compound; symmetry; system; method; remark; result; experiment
Ba2BiTaO6; C2/m; +1.5% uniaxial strain along [001], other dimensions held; TASK; -; "onset of strong absorption (10 per μm) 4.297 eV; reflectance at 589 nm 13.57 %; refractive index at 589 nm 2.167; extinction coefficient at 589 nm 0.000; refractive index at 193 nm 2.538; extinction coefficient at 193 nm 1.417"; -
Ga6Al2Se5S3; P3m1, no. 156; at a pressure of 2 GPa; GW (G0W0 from r²SCAN); -; calculated smallest direct gap 2.737 eV; -
MnRuBr6; C2/m, no. 12; -; r²SCAN+rVV10; -; magnetic moment 0.8 μB/atom; -
Mg4MnCd3S4Te4; Cm, no. 8; -; TASK; -; largest spin moment on one atom 4.544 μB; -
HfSiO4; I4_1/amd, no. 141; ε_[001] = +0.5%, uniaxial; HSE06+BSE; -; "binding energy of the lowest direct exciton 1.009 eV; energy of the lowest bright exciton 6.614 eV; refractive index at 589 nm with excitons 2.020"; -
Ni7Sn; P-6m2, no. 187; -1.2% biaxial strain parallel to (0001); DFT-r2SCAN; -; strain normal to the (0001) plane 0.943 %; -
TiMoRu2; P4/mmm, no. 123; +1.6% (100) biaxial strain, out-of-plane dimension fixed; DFT (LDA); doubtful: the average over energy may be far from the value at the Fermi level itself, and can even change the other way; density of states within about 0.2 eV of the Fermi level 0.807 states/eV per atom; -
AuInGeSe2S2; C2; -0.8% uniaxial strain along [100]; DFT-HSE06; doubtful; hole mass (harmonic mean over directions) 0.411 m_e; -
BiInSe2; R-3m, no. 166; -; DFT-PBEsol; -; volume 27 Å³/atom; -
ordered Zr0.5Ti0.5Ir3; Fm-3m, no. 225; ε_[001] = +1.6%, uniaxial; revTPSS; -; density of states within about 0.2 eV of the Fermi level 0.727 states/eV per atom; -
C14H8S2; P2_1/c, no. 14; at a pressure of 8 GPa; HSE06+D3; -; "lattice constant a 15.90 Å; lattice constant b 6.779 Å; lattice constant c 7.514 Å; density 1.977 g/cm³; mean distance to the nearest neighbour 1.208 Å; shortest distance from S to its first shell of neighbours 1.697 Å"; -
BaF2; P4/nmm; -; DFT-HSE06; -; "density 5.276 g/cm³; mean distance to the nearest neighbour 2.608 Å; lattice constant a 4.048 Å; lattice constant c 6.734 Å; mean distance from the Ba site to its 9 nearest neighbours 2.773 Å"; BaF2 (phase not stated): density = 4.89 g/cm³ (cubic)
GaAl4As4Sb; Imm2, no. 44; +0.75% biaxial strain parallel to (001); LC-ωPBE; doubtful: the k-mesh, or the interpolation on it, may be too coarse; calculated band gap 7.2 eV; -
TaFe7; Fm-3m, no. 225; fixed TaPd7 cell; DFT-PBEsol; -; "density of states within about 0.2 eV of the Fermi level 1.271 states/eV per atom; spin polarisation near the Fermi level -86.61 %; largest spin moment on one atom 2.967 μB"; -
Ba2CrNbO6; Fm-3m, no. 225; ε_[111] = +1.6%, uniaxial; PBEsol+DMFT; not the ground state; "largest lasting moment of a d shell in the paramagnet 2.888 μB; largest instantaneous moment of a d shell 3.047 μB"; -
MgPb3Sn2Te6; P3m1; -; DFT-PBEsol; -; lowest optical phonon at the zone centre (negative if imaginary) 30.08 cm⁻¹; -